Relaxed structures from a DFT study of Ag on Ga's site in Ga2O3 (C2/m); on the Ga site with 6 O at a mean 2.00 Å

They can include metastable forms, forms that only their symmetry keeps from distorting, and reference structures, such as a clean host or a free molecule. Many lattices were held, and may come from another functional. Learned potentials proposed many of the starting structures, and made any amorphous part.

A supercell with the defect (1 Ag, 67 Ga and 102 O atoms), relaxed in HSE06:
170
Lattice="-3.3507 -4.5598 -11.2842 -1.3888 -12.1593 5.641 -10.8679 6.0797 -5.6454" pbc="T T T"
Ga -13.526 1.512 -15.266
O -13.056 -4.562 -13.506
O -13.07 -1.518 -13.494
O -13.084 1.519 -13.491
Ga -10.175 -3.038 -12.954
Ga -10.182 -0.005 -12.939
O -9.191 -4.558 -12.655
O -9.183 -1.522 -12.677
Ga -13.395 -6.075 -12.339
Ga -13.402 -3.043 -12.343
Ga -13.422 0 -12.336
O -5.389 -4.563 -11.656
O -11.516 -3.038 -11.66
O -11.536 0.01 -11.659
O -11.505 -6.076 -11.648
O -7.433 -3.031 -10.966
O -13.564 -7.603 -10.926
O -7.452 -6.076 -10.917
O -13.552 -4.561 -10.936
O -13.581 -1.513 -10.931
Ga -5.553 -3.036 -10.254
Ga -11.697 -1.497 -10.254
Ga -11.676 -10.637 -10.223
Ga -11.674 -7.599 -10.24
Ga -5.558 -6.086 -10.245
Ga -11.664 -4.544 -10.246
Ga -11.699 1.527 -10.24
O -9.8 -1.473 -9.972
O -9.762 -7.581 -9.899
O -3.649 -6.085 -9.909
O -9.749 -4.515 -9.88
O -9.793 1.531 -9.917
Ga -8.765 -2.965 -9.659
Ga -8.778 -9.105 -9.599
Ga -8.787 -6.051 -9.62
Ga -8.786 0.02 -9.639
O -12.026 -12.156 -9.071
O -12.017 -9.113 -9.073
O -5.902 -7.601 -9.073
O -12.015 -6.074 -9.092
O -5.91 -4.563 -9.1
O -12.039 -3.022 -9.1
O -5.816 -1.508 -9.111
O -12.049 0.013 -9.081
O -12.065 3.039 -9.075
O -8.123 -2.722 -8.009
O -8.312 -12.158 -7.851
O -8.313 0.106 -7.873
O -8.334 -9.121 -7.822
O -8.328 -6.135 -7.822
Ga -5.427 -10.645 -7.306
Ga -11.573 -9.13 -7.295
Ga -5.446 -7.612 -7.296
Ga -11.584 -6.103 -7.316
Ga -5.443 -4.563 -7.339
Ga -11.578 -2.995 -7.334
Ga -5.461 -1.526 -7.322
Ga -11.567 0.023 -7.314
Ga -11.58 3.055 -7.309
O -10.615 -4.548 -7.084
O -4.433 -12.162 -7.033
O -10.582 -10.647 -7.011
O -4.441 -9.125 -7.026
O -10.591 -7.608 -6.994
O -4.468 -6.081 -7.017
O -4.473 -3.047 -7.013
O -10.566 -1.495 -7.045
O -10.587 1.543 -7.016
O -10.585 4.566 -7.008
Ga -8.633 -1.439 -6.769
Ga -8.656 -13.683 -6.706
Ga -8.666 -10.656 -6.677
Ag -8.678 -4.545 -6.652
Ga -2.556 -3.044 -6.69
Ga -8.67 1.566 -6.687
Ga -8.684 -7.646 -6.598
O -6.764 -13.678 -6.029
O -6.761 -10.655 -6.007
O -12.924 -9.125 -6.009
O -6.757 -7.641 -5.983
O -12.908 -6.085 -6.013
O -6.787 -4.576 -6.011
O -6.763 -1.49 -5.986
O -6.771 1.54 -6.001
O -8.824 -12.17 -5.284
O -8.827 -9.188 -5.254
O -2.723 -4.558 -5.28
O -8.826 -3.002 -5.3
O -2.714 -1.52 -5.28
O -8.829 0.016 -5.299
O -8.834 3.051 -5.273
O -8.806 -6.368 -5.095
Ga -6.916 -12.159 -4.612
Ga -6.916 -9.148 -4.58
Ga -13.092 -7.609 -4.594
Ga -6.934 -3.019 -4.58
Ga -6.939 0.013 -4.608
Ga -6.935 3.047 -4.586
Ga -6.967 -6.148 -4.525
O -5.026 -15.21 -4.287
O -4.999 -12.158 -4.291
O -5.001 -9.137 -4.275
O -5.043 -6.082 -4.268
O -11.128 -4.587 -4.311
O -5.037 -3.042 -4.271
O -11.146 -1.527 -4.292
O -5.03 0.008 -4.262
O -11.16 1.514 -4.276
O -11.204 -7.628 -4.245
Ga -4.045 -13.689 -3.984
Ga -4.012 -10.648 -3.983
Ga -10.178 -9.124 -3.972
Ga -4.048 -7.601 -3.979
Ga -4.051 -4.565 -3.974
Ga -10.182 -3.054 -3.979
Ga -4.05 -1.516 -3.981
Ga -10.162 -0.004 -3.996
Ga -10.179 3.036 -3.981
Ga -10.195 -6.129 -3.934
O -7.253 -10.658 -3.434
O -7.204 -7.667 -3.378
O -7.288 -4.562 -3.444
O -7.296 -1.513 -3.437
O -7.288 1.523 -3.441
O -3.591 -13.688 -2.208
O -3.568 -10.65 -2.206
O -9.712 -9.085 -2.201
O -3.59 -7.601 -2.204
O -9.718 -6.074 -2.172
O -3.599 -4.56 -2.2
O -9.705 -3.043 -2.214
O -3.597 -1.522 -2.205
O -3.57 1.519 -2.225
Ga -6.821 -10.651 -1.658
Ga -6.831 -4.565 -1.662
Ga -6.824 -1.518 -1.665
Ga -6.798 -7.623 -1.608
O -5.841 -12.174 -1.368
O -5.838 -6.079 -1.359
O -11.959 -4.559 -1.389
O -5.845 -3.042 -1.378
O -5.818 -9.147 -1.337
Ga -3.935 -12.165 -1.053
Ga -3.914 -9.129 -1.05
Ga -3.925 0.008 -1.06
Ga -10.058 -7.587 -1.027
Ga -3.926 -6.08 -1.042
Ga -10.054 -4.553 -1.033
Ga -3.937 -3.04 -1.041
O -2.025 -9.116 -0.374
O -2.036 -6.076 -0.366
O -8.16 -4.556 -0.357
O -2.048 -3.036 -0.36
O -8.158 -7.596 -0.34
O -4.079 -10.642 0.359
O -4.084 -7.599 0.365
O -10.216 -6.079 0.378
O -4.095 -4.557 0.375
Ga -2.191 -10.649 1.036
Ga -2.196 -7.597 1.041
Ga -2.206 -4.56 1.052
O -6.413 -9.109 1.378
O -6.412 -6.068 1.383
Ga -5.424 -10.632 1.648
Ga -5.424 -7.59 1.664
O -2.541 -12.156 2.202
O -2.514 -9.126 2.189
O -2.538 -6.085 2.204
Ga -2.088 -12.153 3.978
Ga -2.076 -9.118 3.968
